At the DFT-LDA level, C10H8BCl2N2 (space group P-1) (remark: doubtful: the gap is so narrow that the bands may be crossed or inverted) shows a computed band gap of 0.11 eV. According to WC, LaYSi2O7 (space group C2/c) (C2 order with 33% unlike pairs) has a computed band gap of 4.63 eV. According to DD-r2SCANH, Cs2UO4 (space group Cmmm) (+3% uniaxial strain along [100], other dimensions held) (remark: doubtful: the step to a band edge, which was taken from another method's bands, may not hold here) has a computed band gap of 5.94 eV. According to TASK, NbSc2NaO6 (space group R3) has a computed band gap of 4.77 eV. At the DFT (PBEsol) level, WHf4N4 (space group I4/m) (ε_biax = +3.6% in the (100) plane) shows a computed band gap of 0.00 eV. At the DFT (PBEsol) level, ordered PbS0.2Te0.4Se0.4 (space group Imm2) (under uniaxial strain of +0.5% in the [010] direction) shows a computed band gap of 0.21 eV. At the DFT-LDA level, HgCl2 (space group Cmc2_1) shows a computed band gap of 2.51 eV. In experiments on HgCl2 (Pnma), the band gap is 4.4 eV. According to r2SCAN meta-GGA, ordered Hf1.5Ti0.5Cu (space group Amm2) has a computed band gap of 0.00 eV.